First-principles data

We ran r2SCAN meta-GGA on the (110) face of B16 Ir19 Mg10 in I-43m, no. 217 (Mg4Ir3B4 termination above 2 Ir) and found that its vacuum work function is 4.06 eV.

We ran r2SCAN meta-GGA on the (001) face of Ga1 La2 Ni4 Sb3 in P-4m2, no. 115 (La termination above Sb) and found that its vacuum work function is 2.12 eV.

In experiments on Mo1 N1 (phase not stated), the work function is 5.33 eV (capacitor top electrode material). We ran r2SCAN meta-GGA on the (110) face of Mo1 N1 in Pm-3m, no. 221 (half a layer of Mo2N2 termination above Mo1 N1) and found that its vacuum work function is 4.09 eV.

We ran r2SCAN meta-GGA on the (001) face of Bi2 Ga1 O5 in C2/c, no. 15 (Bi termination above O) and found that its vacuum work function is 5.64 eV.

We ran r2SCAN meta-GGA on the (110) face of lacunar spinel GaTa4Se8 (2 Se termination above Ta) and found that its vacuum work function is 4.45 eV.

We ran r2SCAN meta-GGA on the (100) face of Ir2 Sc1 Y1 in P4/mmm, no. 123 (YSc termination above 2 Ir) and found that its vacuum work function is 3.54 eV.

When the (001) face of Cu2 Sb2 Sr1 in P4/nmm, no. 129 (Sr termination above Sb) is calculated with r2SCAN meta-GGA, the vacuum work function is 2.36 eV.

We ran r2SCAN meta-GGA on the (001) face of Ir4 Si5 in P21/m, no. 11 (half a layer of Si termination above Si and 2 Ir) and found that its vacuum work function is 4.82 eV.

When the (010) face of perovskite CaIrO3 (O termination above Ir) is calculated with r2SCAN meta-GGA, the vacuum work function is 5.42 eV.

When the (10-11) surface of Ba7Al13 in P-3m1 (ending in Ba over Al) is calculated with r2SCAN meta-GGA, the vacuum work function is 2.19 eV.

When the (101) face of Al8 Fe4 La1 in I4/mmm, no. 139 (LaFe2Al2 termination above Al) is calculated with r2SCAN meta-GGA, the vacuum work function is 3.38 eV.

When the (001) face of Pr1 Re4 Si2 in Cmmm, no. 65 (half a layer of PrRe2 termination above Re2Si2) is calculated with r2SCAN meta-GGA, the vacuum work function is 3.79 eV.

When the (110) face of Pt2 Sb1 Y5 in I4/mcm, no. 140 (2 Y termination above Pt) is calculated with r2SCAN meta-GGA, the vacuum work function is 2.97 eV.

When the (100) face of In1 O1 Sr3 in Pm-3m, no. 221 (Sr2O termination above SrIn) is calculated with r2SCAN+rVV10, the vacuum work function is 2.61 eV.

We ran r2SCAN meta-GGA on the (10-10) face of Au1 Ge1 Tb1 in P63mc, no. 186 (AuGe termination above 2 Tb) and found that its vacuum work function is 4.52 eV.

When the (001) surface of SrRh2B2N in I4/mmm (ending in B over 2 Rh) is calculated with r2SCAN meta-GGA, the vacuum work function is 5.22 eV.

We ran r2SCAN meta-GGA on the (001) surface of Sc2RuAg3 in P4/mmm (ending in Ag over Sc) and found that its vacuum work function is 4.14 eV.

When the (0001) face of C5 Hf8 N3 in R-3m, no. 166 (half a layer of Hf termination above CN3) is calculated with r2SCAN meta-GGA, the vacuum work function is 3.97 eV.

When the (100) face of Pa3 Sb4 in I-43d, no. 220 (Pa termination above 2 Sb) is calculated with r2SCAN+rVV10, the vacuum work function is 3.49 eV.

We ran r2SCAN meta-GGA on the (10-10) face of Pt1 Sn1 Y1 in P-62m, no. 189 (Y termination above Pt) and found that its vacuum work function is 3.30 eV.

We ran r2SCAN+rVV10 on the (100) face of Ba1 Cu1 S3 in P21, no. 4 (S termination above Ba) and found that its vacuum work function is 5.19 eV.

We ran r2SCAN meta-GGA on the (110) face of Bi1 Co1 La4 Sn1 in Cmcm, no. 63 (Sn termination above La) and found that its vacuum work function is 3.10 eV.

We ran r2SCAN meta-GGA on the (130) surface of Sc6GeS4 in Cmcm (ending in half a plane of ScGe over Sc) and found that its vacuum work function is 3.18 eV.

When the (100) face of C1 Mo1 Ta1 in P4/nmm, no. 129 (half a layer of C1 Mo1 Ta1 termination above C1 Mo1 Ta1) is calculated with r2SCAN meta-GGA, the vacuum work function is 3.93 eV.

We ran r2SCAN meta-GGA on the (001) face of La3 Mn4 Sn4 in Immm, no. 71 (La termination above 2 Mn) and found that its vacuum work function is 2.96 eV.

When the (101) surface of EuCr2As2 in I4/mmm (ending in As over Cr) is calculated with r2SCAN meta-GGA, the vacuum work function is 4.52 eV.

When the (001) face of C1 Co1 Gd1 in P42/mmc, no. 131 (half a layer of Gd termination above CoC) is calculated with r2SCAN meta-GGA, the vacuum work function is 2.64 eV.

We ran r2SCAN meta-GGA on the (10-12) surface of HoCuSi in P63/mmc (ending in CuSi over 2 Ho) and found that its vacuum work function is 3.26 eV.

We ran r2SCAN meta-GGA on the (100) surface of Ti3TaN4 in Pm-3m (ending in TiTaN2 over Ti2N2) and found that its vacuum work function is 2.75 eV.

We ran r2SCAN meta-GGA on the (100) face of Ca3 Ni4 Si4 in I-43m, no. 217 (2 Ni termination above 2 Si) and found that its vacuum work function is 4.93 eV.

When the (100) surface of Ru2MnGe in Fm-3m (ending in MnGe over 2 Ru) is calculated with r2SCAN meta-GGA, the vacuum work function is 3.30 eV.

We ran r2SCAN meta-GGA on the (101) face of C4 Y3 in P4/mnc, no. 128 (YC termination above YC, C and YC) and found that its vacuum work function is 3.12 eV.